Formula  Functional  Interface energy [J/m²]
TaN on diamond(001)  DFT-r2SCAN  3.67
molybdenum/In2AsP(001)  DFT-r2SCAN  0.69
Y5Ge3/AlGaN2(000-1)  DFT-r2SCAN  0.21
tantalum nitride/Ga2AsP(001)  DFT-r2SCAN  0.44
EuSi2 on AlSb(110)  DFT-r2SCAN  0.37
molybdenum mononitride/germanium(001)  DFT-r2SCAN  0.62
copper diselenide/3C-SiC(001)  DFT-r2SCAN  0.61
TaN on β-Ga2O3(001)  DFT-r2SCAN  -1.16
erbium monosilicide/gallium nitride (0001)  DFT-r2SCAN  0.54
ditantalum boride/Ga2AsP(110)  DFT-r2SCAN  0.88
Yb3Si5/4H-SiC(000-1)  DFT-r2SCAN  1.71
RhGa/AlGaSb2(001)  DFT-r2SCAN  0.68